Calculated properties

r2SCAN+rVV10 run on Rb3ZnBr5 [Pnma, #62] finished: rms displacement of Rb along the a axis at 298 K = 0.188 Å, rms displacement of Rb along the b axis at 298 K = 0.162 Å, u_rms of Rb along c at 298 K = 0.184 Å, rms displacement of Zn along the a axis at 298 K = 0.152 Å, rms displacement of Zn along the b axis at 298 K = 0.141 Å, u_rms of Zn along c at 298 K = 0.156 Å